Computed values

| Compound | Symmetry | Case | Method | Result |
|---|---|---|---|---|
| ordered HfS₀.₅Se₁.₅ | P3m1 | under biaxial strain of +1% in the (0001) plane | rev-vdW-DF2 | energy relative to the unstrained cell 2.252 meV/atom; mean in-plane stress, positive in tension 1.446 GPa |
| gallium mononitride | - | under biaxial strain of +1.6% in the (101̄0) plane | PET-OMAD-S+D3(BJ) (machine-learned potential) | energy relative to the unstrained cell 6.587 meV/atom; mean in-plane stress, positive in tension 5.756 GPa |
| CuI | P4/nmm | -1% uniaxial strain along [110] | PET-OMAD-S+D3(BJ) (machine-learned potential) | energy relative to the unstrained cell 0.139 meV/atom; uniaxial stress, positive in tension -0.194 GPa |
| tetradymite-type Sb₂SeTe₂ | R3̄m | under biaxial strain of +1.5% in the (0001) plane | PET-OMat-S+D3(BJ) (machine-learned potential) | energy relative to the unstrained cell 0.359 meV/atom; mean in-plane stress, positive in tension 0.123 GPa |
| Zn₃SSeTe | P3m1 | +1.5% biaxial strain in (0001), no Poisson relaxation | PET-OMat-S (machine-learned potential) | energy relative to the unstrained cell 4.097 meV/atom; mean in-plane stress, positive in tension 1.730 GPa |
| InGa5P3As3 | Cm | -2.25% biaxial strain in the (001) plane | PET-OMat-S (machine-learned potential) | energy relative to the unstrained cell 9.401 meV/atom; mean in-plane stress, positive in tension -2.994 GPa |
| KLaTi2O6 | Amm2 | +1% biaxial strain in the (001) plane | RPBE | energy relative to the unstrained cell 2.055 meV/atom; mean in-plane stress, positive in tension 2.888 GPa |
| Ag₂CuSn | Pmn2₁ | [001]–[100] shear strain: +2.25% | PET-OMAD-S (machine-learned potential) | energy relative to the unstrained cell 1.002 meV/atom; shear stress 0.766 GPa |
| aluminium antimonide | - | under biaxial strain of +1.5% in the (110) plane | PET-MAD-S 1.6 (machine-learned potential) | energy relative to the unstrained cell 4.189 meV/atom; mean in-plane stress, positive in tension 1.498 GPa |
| ZrPtSi | Pnma | [001]–[010] shear strain: +3.6% | PBE | energy relative to the unstrained cell 7.394 meV/atom; shear stress 3.971 GPa |
| MgAlCH | P4/mmm | +1.5% uniaxial strain along [110] | SevenNet-0 (machine-learned potential) | energy relative to the unstrained cell 1.869 meV/atom; uniaxial stress, positive in tension 4.084 GPa |
| GeSc₂Se₂Te₂ | Pmm2 | under biaxial strain of -0.75% in the (010) plane | PBE | energy relative to the unstrained cell 1.409 meV/atom; mean in-plane stress, positive in tension -0.950 GPa |
| ordered BaHf₀.₅Zr₀.₅O₃ | P4/mmm | under biaxial strain of -1.6% in the (110) plane | PBEsol | energy relative to the unstrained cell 8.403 meV/atom; mean in-plane stress, positive in tension -5.719 GPa |
| Pt₃NiGeSi₃ | Pm | uniaxial ε_[100] = +2%, ε⊥ = 0 | MACE-MPA-0 (machine-learned potential) | energy relative to the unstrained cell 4.445 meV/atom; uniaxial stress, positive in tension 4.622 GPa |
| orthorhombic tin difluoride | - | uniaxial strain ε = +1% along [100] | rev-vdW-DF2 | energy relative to the unstrained cell -0.106 meV/atom; uniaxial stress, positive in tension 0.102 GPa |
| CdZn₂Te₃ | I4̄m2 | [001]–[110] shear strain: +4.5% | r2SCAN+D3(BJ)-ATM | energy relative to the unstrained cell 5.159 meV/atom; shear stress 1.214 GPa |